Calculated properties

- CSi (P6<sub>3</sub>mc), S on C's site at the Si core of the basal 90° Shockley partial, 4H polytype, Burgers vector 1/3⟨1-100⟩, line along ⟨11-20⟩, glide plane (0001), core structure: glide set, with the double-period reconstruction, one defect per 12.3 Å of line: r²SCAN (remark: this method missed its lab check in Si) defect–dislocation interaction energy at defect charge q = +2, with attraction counted as positive 1.32 eV, defect–dislocation interaction energy at defect charge q = +1, with attraction counted as positive 1.35 eV, defect–dislocation interaction energy at defect charge q = 0, with attraction counted as positive 1.52 eV
- W (Im-3m), W vacancy at the 1/2⟨111⟩ screw dislocation, Burgers vector 1/2⟨111⟩, line along ⟨111⟩, one defect per 8.2 Å of line: r2SCAN on PBEsol geometries (remark: this method missed its lab check) dislocation binding energy E<sub>b</sub> (E<sub>b</sub> > 0 means attraction) 1.02 eV